DFT results

We ran r2SCAN on MnPtCu2 (I-4m2) and found that its maximum spin moment within an atomic sphere is 3.94 μ_B.
When KCeTe2 (R-3m) is calculated with r²SCAN+rVV10, the maximum spin moment within an atomic sphere is 1.04 μ_B.
We ran r2SCAN on ZrFeSn (P-62m) and found that its maximum spin moment within an atomic sphere is 2.31 μ_B.
When MnPd4Au2 (P1) is calculated with r2SCAN, the maximum spin moment within an atomic sphere is 4.25 μ_B.
When GdTaO4 (P2/c) is calculated with r2SCAN, the maximum spin moment within an atomic sphere is 6.87 μ_B.
When CoIrPt6 (I4/mmm) is calculated with r2SCAN, the maximum spin moment within an atomic sphere is 2.35 μ_B.
When NbV2Mn3 (P4/mmm) is calculated with r2SCAN, the maximum spin moment within an atomic sphere is 2.94 μ_B.
We ran r²SCAN+rVV10 on CePdBi (F-43m) and found that its maximum spin moment within an atomic sphere is 0.98 μ_B.
We ran r2SCAN on Hf4Fe3Ir (Pmmm) and found that its maximum spin moment within an atomic sphere is 1.38 μ_B.
We ran r2SCAN on Cu3(AsO4)2 (P-1) and found that its maximum spin moment within an atomic sphere is 0.69 μ_B.
When Sc3Co2Ag (P4/mmm) is calculated with r2SCAN, the maximum spin moment within an atomic sphere is 1.30 μ_B.
We ran r²SCAN+rVV10 on CsGdCdS3 (Cmcm) and found that its maximum spin moment within an atomic sphere is 6.96 μ_B and its energy of the lowest competing magnetic order relative to the lowest altermagnetic order is -1.6 meV per magnetic atom.
When La2Co3CuAs4 (P-4m2) is calculated with r2SCAN, the maximum spin moment within an atomic sphere is 1.67 μ_B.
When In2CrCl2F2 (P-1) is calculated with r²SCAN+U+rVV10, the maximum spin moment within an atomic sphere is 3.06 μ_B.
When AgF2 (Cmce) is calculated with r2SCAN, the maximum spin moment within an atomic sphere is 0.48 μ_B, the mean spin-splitting energy over the uppermost 1 eV of the occupied bands is 0.040 eV, the average spin splitting in the lowest 1 eV of unoccupied states is 0.026 eV and the energy of the lowest competing magnetic order relative to the lowest altermagnetic order is 0.6 meV per magnetic atom. Experimentally, AgF2 (orthorhombic, Pbca) has an ordered moment of 0.66 μB (for Ag, 4.2 K).
We ran r²SCAN+U on BiMn2O5 (Pbam) and found that its maximum spin moment within an atomic sphere is 3.30 μ_B and its energy of the lowest competing magnetic order relative to the lowest altermagnetic order is -3.4 meV per magnetic atom.